DFT results

formula  symmetry  case  functional  DOS within ~0.2 eV of E_F [states/eV per atom]  E(ε) − E(0) [meV per atom]  ⟨σ_∥⟩ (tension positive) [GPa]
PdNi2AgSn2  Cmmm  +2.4% biaxial strain in the (100) plane  BEEF-vdW  0.557  7.293  2.786